Simulation summary

compound	functional	shortest Co(adsorbate)–Co(surface) bond length [Å]	nearest-neighbour N_ads–Co_surf distance [Å]	nearest-neighbour C_ads–Co_surf distance [Å]	d_max(C-N) within the adsorbate [Å]	C–C bond length in the adsorbate [Å]	length of the Co–N bond in the adsorbed state [Å]
Co(CH3N(CH3)CH2CHN(CH3)CH3) adsorbed on Co(0001)	rev-vdW-DF2	2.21	2.10	2.04	1.50	1.54	2.04